Simulation summary

a-SiO2/1L-MoS2 heterostructure, O dangling bond (backed by one Si) (charge -1; 1.5 Å into the amorphous SiO2 from the interface; nearest its centre are O at 0.0 Å, H at 1.4 Å and Si at 1.6 Å) in a stack
functional: PBEsol on HSE06+D3(BJ) geometries
remark: atoms' shifts narrowly missed their lab check; one small model of the interface
defect-induced S 2p core-level binding-energy shift without final-state effects, for an individual atom 4.2 Å from the defect centre: -0.38 eV
defect-induced Si 2p core-level binding-energy shift without final-state effects, for an individual atom 4.2 Å from the defect centre: -0.74 eV
defect-induced O 1s core-level binding-energy shift without final-state effects, for an individual atom 4.4 Å from the defect centre: -0.64 eV